Relaxed structures from a DFT study of a free-standing (-111) film of 6 cation layers cut from monoclinic (P21/c) ZrO2; with 2 H2O taken up on each face, doped with 1 Al for Zr and 1 interstitial H per 44 Å² cell

They can include metastable forms, forms that only their symmetry keeps from distorting, and reference structures, such as a clean host or a free molecule. Many lattices were held, and may come from another functional. Learned potentials proposed many of the starting structures, and made any amorphous part.

A film (1 Al, 9 H, 52 O and 23 Zr atoms), relaxed in r2SCAN+rVV10:
85
Lattice="6.7597 0 0 3.2553 6.5656 0 0 0 35.2" pbc="T T F"
H 1.505 0.935 6.997
H 4.966 0.288 7.134
O 4.775 1.232 7.229
H 3.768 1.296 7.194
O 2.167 1.365 7.546
H 8.442 3.514 7.788
O 8.486 4.386 8.218
O 5.522 3.682 8.79
O 0.116 0.137 8.933
Zr 3.594 4.579 9.332
Zr 5.364 1.64 9.433
O 3.393 2.537 9.509
O 3.973 0.018 9.553
Zr 2.023 0.968 9.608
Zr 7.026 4.591 9.904
O 7.326 2.391 10.223
O 5.105 5.535 10.489
O 9.018 4.74 10.814
O 5.157 1.878 11.474
O 2.307 1.204 11.872
O 6.843 4.341 12.043
Zr 7.093 2.11 12.376
O 0.136 0.081 12.614
Zr 5.341 5.759 12.672
Zr 8.827 5.076 12.836
O 4.029 4.164 12.872
Zr 3.833 2.14 13.056
O 7.323 6.484 13.423
O 1.838 3.07 13.598
O 5.782 2.309 13.961
O 5.142 6.092 14.686
O 9.085 5.326 15.05
O 3.6 1.909 15.214
Zr 7.095 6.256 15.573
Zr 2.095 3.312 15.825
O 6.9 4.223 15.756
Zr 5.584 2.645 15.978
O 7.533 1.743 16.06
Zr 3.827 6.28 16.261
O 4.083 4.056 16.594
O 5.347 0.639 16.77
O 5.782 6.455 17.151
O 1.902 3.641 17.841
O 5.839 2.888 18.225
O 3.603 6.047 18.404
Zr 3.851 3.821 18.739
Zr 5.603 0.885 19.022
O 3.653 1.798 18.971
Zr 2.339 0.215 19.162
O 7.533 5.872 19.196
Zr 7.352 3.849 19.419
O 0.838 1.622 19.793
O 5.359 4.772 19.937
O 2.53 4.067 20.309
O 5.418 1.127 21.037
O 2.599 0.412 21.415
O 7.131 3.621 21.566
Zr 7.345 1.35 21.925
Zr 5.63 4.986 22.153
O 4.277 3.417 22.252
Zr 2.36 4.309 22.344
O 3.678 5.91 22.261
Zr 4.084 1.43 22.645
O 2.078 2.308 23.105
O 7.665 5.746 23.053
O 6.005 1.698 23.461
O 5.491 5.134 24.182
O 2.707 4.288 24.608
O 3.838 1.429 24.764
Al 2.165 2.376 25.057
Zr 7.437 5.352 25.111
O 1.028 0.904 25.181
O 7.279 3.383 25.331
Zr 5.847 1.847 25.487
Zr 4.103 5.513 25.576
O 8.93 6.391 26.112
O 4.741 3.568 26.511
O 5.996 5.897 26.671
H 2.79 0.293 26.866
O 2.404 2.244 26.894
H 3.159 2.749 27.219
H 5.393 3.796 27.188
H 7.814 2.185 27.457
O 6.784 2.051 27.627
H 6.681 1.289 28.203

A film (1 Al, 9 H, 52 O and 23 Zr atoms), relaxed in r2SCAN+rVV10:
85
Lattice="6.7597 0 0 3.2553 6.5656 0 0 0 35.2" pbc="T T F"
H 1.5 0.907 7
H 4.964 0.263 7.14
O 4.771 1.207 7.234
H 3.764 1.27 7.197
O 2.163 1.337 7.549
H 8.435 3.499 7.79
O 8.48 4.37 8.221
O 5.517 3.664 8.793
O 0.11 0.118 8.937
Zr 3.589 4.56 9.336
Zr 5.358 1.621 9.435
O 3.387 2.517 9.508
O 3.969 0 9.56
Zr 2.018 0.949 9.611
Zr 7.021 4.573 9.908
O 7.321 2.373 10.225
O 5.1 5.516 10.493
O 9.013 4.719 10.819
O 5.151 1.862 11.477
O 2.301 1.186 11.876
O 6.838 4.323 12.047
Zr 7.087 2.093 12.379
O 0.131 0.063 12.618
Zr 5.336 5.741 12.677
Zr 8.822 5.058 12.841
O 4.023 4.146 12.876
Zr 3.828 2.121 13.061
O 7.317 6.466 13.428
O 1.832 3.051 13.603
O 5.777 2.292 13.964
O 5.138 6.072 14.692
O 9.079 5.307 15.055
O 3.595 1.89 15.218
Zr 7.089 6.236 15.58
Zr 2.09 3.292 15.83
O 6.894 4.204 15.764
Zr 5.58 2.625 15.982
O 7.527 1.723 16.061
Zr 3.822 6.261 16.268
O 4.078 4.036 16.599
O 5.342 0.619 16.777
O 5.777 6.437 17.159
O 1.897 3.617 17.847
O 5.833 2.865 18.229
O 3.598 6.025 18.41
Zr 3.848 3.799 18.742
Zr 5.597 0.862 19.029
O 3.649 1.776 18.98
Zr 2.334 0.195 19.174
O 7.528 5.849 19.204
Zr 7.346 3.825 19.425
O 0.829 1.599 19.801
O 5.354 4.748 19.943
O 2.526 4.046 20.311
O 5.409 1.103 21.047
O 2.596 0.387 21.426
O 7.126 3.598 21.573
Zr 7.329 1.323 21.939
Zr 5.628 4.964 22.16
O 4.275 3.391 22.258
Zr 2.359 4.287 22.34
O 3.674 5.881 22.266
Zr 4.096 1.407 22.667
O 2.076 2.282 23.097
O 7.658 5.723 23.058
O 6.003 1.648 23.487
O 5.483 5.098 24.192
O 2.7 4.253 24.61
O 3.818 1.435 24.803
Al 2.144 2.358 24.995
Zr 7.435 5.315 25.107
O 1.047 0.881 25.203
O 7.276 3.35 25.313
Zr 5.843 1.824 25.567
Zr 4.098 5.493 25.585
O 8.923 6.347 26.105
O 4.638 3.568 26.566
O 6.007 5.83 26.682
H 2.829 0.207 26.902
O 2.371 2.266 26.92
H 3.059 2.868 27.256
H 5.295 3.709 27.265
H 1.429 2.287 27.357
O 6.687 2.062 27.56
H 6.494 1.372 28.2

A film (1 Al, 9 H, 52 O and 23 Zr atoms), relaxed in r2SCAN+rVV10:
85
Lattice="6.7597 0 0 3.2553 6.5656 0 0 0 35.1" pbc="T T F"
H 1.515 0.915 7.015
H 4.979 0.273 7.155
O 4.786 1.217 7.249
H 3.779 1.279 7.212
O 2.178 1.345 7.563
H 8.448 3.504 7.805
O 8.494 4.376 8.237
O 5.531 3.671 8.808
O 0.124 0.124 8.95
Zr 3.603 4.567 9.35
Zr 5.372 1.629 9.45
O 3.402 2.524 9.523
O 3.984 0.006 9.575
Zr 2.032 0.956 9.625
Zr 7.035 4.579 9.923
O 7.335 2.379 10.239
O 5.114 5.523 10.508
O 9.028 4.724 10.834
O 5.166 1.873 11.492
O 2.317 1.195 11.889
O 6.853 4.33 12.062
Zr 7.103 2.1 12.393
O 0.145 0.07 12.624
Zr 5.351 5.749 12.689
O 4.041 4.155 12.897
Zr 8.838 5.067 12.855
Zr 3.844 2.129 13.075
O 7.333 6.475 13.438
O 1.848 3.059 13.616
O 5.794 2.291 13.979
O 5.152 6.094 14.701
O 9.096 5.321 15.065
O 3.61 1.901 15.232
Zr 7.106 6.248 15.589
Zr 2.106 3.305 15.841
O 6.909 4.215 15.759
Zr 5.595 2.639 15.994
O 7.546 1.738 16.088
Zr 3.838 6.273 16.277
O 4.094 4.05 16.605
O 5.359 0.631 16.787
O 5.796 6.433 17.17
O 1.911 3.654 17.853
O 5.85 2.888 18.237
O 3.614 6.042 18.422
Zr 3.865 3.819 18.75
Zr 5.613 0.883 19.036
O 3.662 1.792 18.961
Zr 2.35 0.214 19.179
O 7.549 5.872 19.233
Zr 7.362 3.845 19.433
O 0.847 1.621 19.799
O 5.37 4.768 19.953
O 2.547 4.037 20.323
O 5.422 1.159 21.048
O 2.609 0.426 21.425
O 7.141 3.619 21.582
Zr 7.352 1.357 21.934
Zr 5.641 4.996 22.164
O 3.683 5.911 22.23
O 4.296 3.424 22.299
Zr 2.375 4.311 22.351
Zr 4.096 1.43 22.667
O 7.675 5.752 23.033
O 2.088 2.305 23.126
O 6.023 1.675 23.488
O 5.496 5.215 24.192
O 2.71 4.313 24.603
O 3.838 1.393 24.792
Al 2.157 2.393 25.052
Zr 7.472 5.383 25.093
O 1.06 0.916 25.263
O 7.285 3.405 25.321
Zr 5.865 1.855 25.52
Zr 4.123 5.503 25.617
O 8.956 6.382 26.102
O 4.743 3.536 26.5
O 6.046 5.845 26.714
H 3.877 3.12 26.799
O 2.469 2.421 26.908
H 2.752 1.516 27.11
H 6.119 5.166 27.394
H 7.755 2.237 27.479
O 6.788 1.975 27.666
H 6.364 2.731 28.085

A film (1 Al, 9 H, 52 O and 23 Zr atoms), relaxed in r2SCAN+rVV10:
85
Lattice="6.7597 0 0 3.2553 6.5656 0 0 0 34.9" pbc="T T F"
H 1.52 0.866 6.982
H 4.985 0.234 7.131
H 3.782 1.236 7.182
O 4.789 1.177 7.222
O 2.181 1.298 7.53
H 8.447 3.482 7.771
O 8.495 4.351 8.206
O 5.533 3.643 8.778
O 0.124 0.093 8.926
Zr 3.605 4.537 9.321
Zr 5.373 1.599 9.421
O 3.402 2.492 9.483
Zr 2.034 0.926 9.595
O 7.243 6.542 9.555
Zr 7.037 4.548 9.895
O 7.337 2.349 10.206
O 5.116 5.491 10.48
O 9.032 4.683 10.808
O 5.165 1.856 11.462
O 2.319 1.169 11.857
O 6.854 4.3 12.034
Zr 7.105 2.071 12.363
O 0.146 0.039 12.582
Zr 5.353 5.722 12.658
Zr 8.838 5.038 12.828
O 4.046 4.128 12.885
Zr 3.842 2.1 13.048
O 7.333 6.448 13.405
O 1.85 3.03 13.588
O 5.798 2.243 13.953
O 5.152 6.096 14.669
O 9.096 5.304 15.037
O 3.61 1.876 15.209
Zr 7.107 6.228 15.561
O 6.905 4.188 15.691
Zr 2.103 3.288 15.822
Zr 5.597 2.621 15.957
O 7.553 1.719 16.088
Zr 3.844 6.251 16.243
O 4.094 4.032 16.564
O 5.362 0.613 16.757
O 5.803 6.364 17.148
O 1.897 3.687 17.821
O 5.856 2.887 18.206
O 3.619 6.043 18.398
Zr 3.858 3.798 18.702
O 3.657 1.763 18.869
Zr 5.621 0.878 18.974
Zr 2.351 0.196 19.158
O 7.567 5.867 19.225
Zr 7.335 3.851 19.444
O 0.879 1.639 19.802
O 5.322 4.738 19.951
O 2.564 3.905 20.293
O 5.427 1.291 20.971
O 2.679 0.266 21.37
O 7.064 3.886 21.587
Zr 7.384 1.353 21.91
Al 5.478 5.049 21.871
O 3.726 5.906 21.962
Zr 2.308 4.395 22.244
O 4.426 3.511 22.377
Zr 4.099 1.285 22.526
O 2.202 2.322 22.94
O 7.926 5.928 22.981
H 4.747 3.638 23.292
O 6.071 1.734 23.432
O 5.549 5.287 23.843
O 2.675 4.462 24.377
O 3.912 1.13 24.692
Zr 7.507 5.475 24.956
O 1.133 0.971 25.274
Zr 2.486 2.54 25.304
O 7.313 3.489 25.393
Zr 4.231 5.497 25.372
Zr 5.908 1.86 25.459
O 4.432 3.384 25.904
O 9.046 6.374 26.017
O 6.013 5.719 26.568
H 2.765 0.039 26.979
O 2.377 2.058 27.34
H 7.508 2.123 27.714
O 6.507 2.206 27.682
H 6.341 3.155 27.782
H 3.029 2.465 27.918

A film (1 Al, 9 H, 52 O and 23 Zr atoms), relaxed in r2SCAN+rVV10:
85
Lattice="6.7597 0 0 3.2553 6.5656 0 0 0 35" pbc="T T F"
H 1.507 0.904 7.01
H 4.971 0.269 7.152
O 4.775 1.212 7.245
H 3.768 1.271 7.208
O 2.168 1.336 7.559
H 8.436 3.506 7.801
O 8.482 4.377 8.234
O 5.519 3.671 8.806
O 0.112 0.123 8.95
Zr 3.591 4.566 9.349
Zr 5.359 1.628 9.446
O 3.388 2.522 9.516
O 3.972 0.005 9.573
Zr 2.02 0.954 9.622
Zr 7.023 4.578 9.921
O 7.323 2.378 10.234
O 5.102 5.521 10.507
O 9.017 4.72 10.833
O 5.152 1.874 11.487
O 2.305 1.194 11.885
O 6.84 4.33 12.059
Zr 7.091 2.1 12.388
O 0.134 0.069 12.621
Zr 5.339 5.749 12.688
O 4.029 4.155 12.901
Zr 8.824 5.068 12.855
Zr 3.829 2.128 13.073
O 7.319 6.475 13.438
O 1.836 3.059 13.611
O 5.781 2.286 13.973
O 5.14 6.101 14.703
O 9.081 5.327 15.067
O 3.598 1.9 15.234
Zr 7.09 6.251 15.596
O 6.891 4.215 15.743
Zr 2.087 3.311 15.84
Zr 5.587 2.636 15.983
O 7.533 1.737 16.073
Zr 3.832 6.279 16.275
O 4.084 4.053 16.59
O 5.348 0.633 16.791
O 5.785 6.427 17.184
O 1.883 3.654 17.843
O 5.845 2.876 18.235
O 3.607 6.054 18.427
Zr 3.837 3.813 18.705
Zr 5.611 0.882 19.022
O 3.655 1.784 18.99
Zr 2.345 0.188 19.217
O 7.547 5.868 19.221
Zr 7.323 3.858 19.48
O 0.876 1.63 19.867
O 5.317 4.723 19.97
O 2.53 3.985 20.291
O 5.431 1.238 21.035
H 4.681 3.105 21.268
O 2.685 0.224 21.445
O 7.062 3.862 21.629
Zr 7.393 1.308 21.977
Al 5.495 5.023 22.033
O 4.421 3.426 22.148
O 3.745 5.869 22.092
Zr 2.316 4.344 22.278
Zr 4.105 1.229 22.643
O 2.223 2.289 22.99
O 7.945 5.875 23.042
O 6.074 1.709 23.483
O 5.592 5.228 23.902
O 2.707 4.392 24.413
O 3.93 1.078 24.765
Zr 7.537 5.417 25.024
O 1.153 0.919 25.307
Zr 2.505 2.492 25.382
Zr 4.258 5.426 25.4
Zr 5.929 1.823 25.51
O 7.344 3.439 25.478
O 4.441 3.332 25.998
O 9.075 6.324 26.053
O 6.034 5.667 26.613
H 6.029 6.554 27.023
O 2.389 1.982 27.409
O 6.518 2.126 27.741
H 7.519 2.044 27.779
H 6.346 3.07 27.863
H 3.04 2.385 27.99

A film (1 Al, 9 H, 52 O and 23 Zr atoms), relaxed in r2SCAN+rVV10:
85
Lattice="6.7597 0 0 3.2553 6.5656 0 0 0 34.9" pbc="T T F"
H 1.514 0.988 7
H 4.973 0.322 7.131
H 3.782 1.337 7.197
O 4.788 1.267 7.232
O 2.176 1.415 7.552
H 8.465 3.521 7.801
O 8.504 4.397 8.226
O 5.536 3.699 8.798
O 0.134 0.158 8.935
Zr 3.609 4.599 9.341
Zr 5.379 1.659 9.439
O 3.983 0.037 9.538
O 3.409 2.559 9.531
Zr 2.04 0.988 9.61
Zr 7.042 4.612 9.908
O 7.343 2.411 10.231
O 5.121 5.557 10.494
O 9.029 4.779 10.819
O 5.176 1.87 11.481
O 2.323 1.214 11.878
O 6.86 4.358 12.046
Zr 7.111 2.124 12.378
O 0.157 0.1 12.656
Zr 5.358 5.771 12.68
O 4.04 4.174 12.845
Zr 8.845 5.085 12.847
Zr 3.845 2.156 13.062
O 7.342 6.495 13.441
O 1.853 3.084 13.606
O 5.794 2.36 13.952
O 5.17 6.044 14.702
O 9.108 5.315 15.069
O 3.618 1.921 15.213
Zr 7.114 6.258 15.585
O 6.936 4.231 15.835
Zr 2.115 3.313 15.865
O 7.547 1.74 16.017
Zr 5.61 2.643 15.963
Zr 3.849 6.285 16.271
O 4.116 4.049 16.612
O 5.37 0.653 16.758
O 5.796 6.524 17.15
O 1.974 3.553 17.905
O 5.847 2.868 18.21
O 3.603 5.997 18.395
Zr 3.909 3.793 18.719
Zr 5.642 0.868 19.022
O 3.705 1.816 19.11
O 7.583 5.829 19.145
Zr 2.379 0.198 19.178
Zr 7.31 3.799 19.445
O 0.903 1.574 19.731
O 5.369 4.782 19.878
O 2.532 4.218 20.512
H 9.318 5.191 20.52
O 5.506 0.961 21.018
O 2.686 0.358 21.409
O 6.91 3.362 21.367
Zr 0.702 1.319 21.952
Zr 5.74 4.89 22.148
O 3.76 5.833 22.22
O 4.32 3.382 22.3
Zr 4.181 1.392 22.542
Al 2.693 4.319 22.574
O 7.813 5.365 22.849
O 2.186 2.407 23.004
O 6.102 1.651 23.463
O 5.603 5.161 24.154
O 2.785 4.434 24.447
O 3.952 0.979 24.617
Zr 7.585 5.337 24.97
O 1.168 0.855 25.305
Zr 2.541 2.429 25.294
Zr 5.949 1.768 25.502
O 7.396 3.377 25.458
Zr 4.254 5.411 25.619
O 4.454 3.22 26.007
O 9.061 6.305 26.11
O 6.102 5.605 26.701
H 6.153 6.489 27.114
O 2.427 1.901 27.342
H 7.594 2.009 27.723
O 6.588 2.098 27.712
H 6.429 3.045 27.83
H 3.092 2.314 27.9

A film (1 Al, 9 H, 52 O and 23 Zr atoms), relaxed in r2SCAN+rVV10:
85
Lattice="6.7597 0 0 3.2553 6.5656 0 0 0 34.9" pbc="T T F"
H 1.549 1.059 6.985
H 5.002 0.371 7.092
O 4.825 1.315 7.203
H 3.82 1.393 7.175
O 2.212 1.482 7.537
H 1.759 3.533 7.78
O 8.553 4.415 8.198
O 5.582 3.724 8.77
O 0.181 0.19 8.903
Zr 3.656 4.628 9.308
Zr 5.426 1.684 9.415
O 4.024 0.066 9.497
O 3.457 2.591 9.524
Zr 2.084 1.022 9.593
Zr 7.089 4.64 9.875
O 7.385 2.438 10.215
O 5.166 5.585 10.464
O 9.07 4.826 10.78
O 5.222 1.875 11.46
O 2.369 1.229 11.859
O 6.907 4.387 12.014
Zr 7.145 2.146 12.374
Zr 5.404 5.793 12.643
O 0.204 0.122 12.651
O 4.081 4.196 12.783
Zr 8.892 5.103 12.806
Zr 3.902 2.185 13.039
O 7.385 6.512 13.429
O 1.903 3.109 13.568
O 5.828 2.396 13.938
O 5.209 6.016 14.679
O 9.168 5.307 15.033
O 3.665 1.957 15.195
Zr 7.155 6.255 15.543
Zr 2.155 3.307 15.828
O 6.965 4.251 15.79
O 7.584 1.733 15.938
Zr 5.623 2.681 16.005
Zr 3.88 6.285 16.211
O 5.379 0.628 16.744
O 4.173 4.057 16.762
O 2.563 0.027 17.119
O 1.978 3.714 17.809
O 6.122 2.708 18.092
O 3.596 5.998 18.371
Al 3.632 4.087 18.637
Zr 5.689 0.89 18.956
O 3.727 2.044 19.018
Zr 2.313 0.095 19.107
O 7.511 5.903 19.153
Zr 7.355 3.82 19.304
O 5.286 4.649 19.706
O 0.899 1.553 19.769
H 3.603 2.263 19.955
O 2.585 4.069 20.186
O 5.435 1.131 20.979
O 2.637 0.36 21.312
O 7.145 3.56 21.457
Zr 7.382 1.316 21.877
Zr 5.629 4.918 22.057
O 3.697 5.868 22.094
O 4.301 3.348 22.219
Zr 2.374 4.266 22.189
Zr 4.127 1.314 22.573
O 7.637 5.671 22.877
O 2.155 2.246 23.03
O 6.046 1.626 23.453
O 5.471 5.195 24.081
O 2.61 4.452 24.417
O 3.889 1.031 24.701
Zr 7.456 5.391 25.005
Zr 2.431 2.463 25.305
O 1.066 0.883 25.356
O 7.258 3.407 25.412
Zr 5.855 1.788 25.497
Zr 4.123 5.409 25.559
O 4.338 3.286 25.989
O 8.96 6.31 26.118
O 5.982 5.621 26.674
H 6.015 6.503 27.09
O 2.303 1.997 27.358
H 7.467 2.079 27.726
O 6.46 2.156 27.702
H 6.284 3.101 27.814
H 2.964 2.419 27.915

A film (1 Al, 9 H, 52 O and 23 Zr atoms), relaxed in r2SCAN+rVV10:
85
Lattice="6.7597 0 0 3.2553 6.5656 0 0 0 34.9" pbc="T T F"
H 1.539 1.089 6.979
H 4.987 0.385 7.09
O 4.82 1.332 7.202
H 3.817 1.417 7.173
O 2.201 1.505 7.539
H 1.758 3.527 7.802
O 8.545 4.408 8.221
O 5.578 3.714 8.797
O 0.173 0.197 8.911
Zr 3.638 4.629 9.349
Zr 5.418 1.683 9.417
O 4.012 0.066 9.474
O 3.45 2.589 9.547
Zr 2.081 1.015 9.586
Zr 7.084 4.649 9.893
O 7.38 2.437 10.24
O 5.166 5.594 10.465
O 9.05 4.842 10.803
O 5.212 1.829 11.474
O 2.382 1.209 11.854
O 6.897 4.403 12.048
Zr 7.145 2.13 12.351
O 0.198 0.134 12.657
O 4.08 4.174 12.748
Zr 5.395 5.792 12.668
Zr 8.871 5.132 12.871
Zr 3.883 2.163 13.026
O 1.865 3.066 13.566
O 7.408 6.499 13.59
O 5.808 2.474 13.949
H 6.72 4.236 14.665
O 5.228 6.14 14.664
O 2.618 5.139 14.924
O 3.577 1.85 15.201
Al 6.873 6.491 15.535
O 6.948 4.404 15.594
Zr 2.164 3.305 15.776
O 7.489 1.75 16.006
Zr 5.533 2.486 15.976
Zr 3.837 6.237 16.16
O 5.252 0.481 16.538
O 4.137 3.974 16.58
O 5.821 6.458 17.052
O 1.887 3.64 17.76
O 5.864 2.79 18.139
O 3.604 6.003 18.305
Zr 3.862 3.766 18.678
O 3.67 1.742 18.855
Zr 2.348 0.164 19.038
Zr 5.603 0.799 18.954
O 7.542 5.815 19.182
Zr 7.35 3.772 19.347
O 0.847 1.563 19.706
O 5.366 4.706 19.847
O 2.535 3.956 20.232
O 5.423 1.148 20.948
O 2.604 0.399 21.322
O 7.125 3.549 21.497
Zr 7.378 1.326 21.853
O 3.666 5.868 22.047
Zr 5.627 4.964 22.076
Zr 2.351 4.275 22.249
O 4.301 3.385 22.282
Zr 4.107 1.358 22.538
O 7.613 5.693 22.875
O 2.135 2.266 23.046
O 6.044 1.59 23.437
O 5.438 5.285 24.099
O 2.592 4.495 24.427
O 3.874 1.074 24.691
Zr 7.429 5.44 25.012
Zr 2.418 2.496 25.309
O 1.049 0.927 25.402
O 7.229 3.447 25.367
Zr 5.839 1.825 25.478
Zr 4.102 5.451 25.582
O 4.326 3.327 25.982
O 8.935 6.349 26.123
O 5.969 5.646 26.697
H 6.013 6.518 27.127
O 2.275 2.093 27.37
O 6.426 2.226 27.685
H 7.432 2.162 27.722
H 6.235 3.169 27.784
H 2.937 2.521 27.921
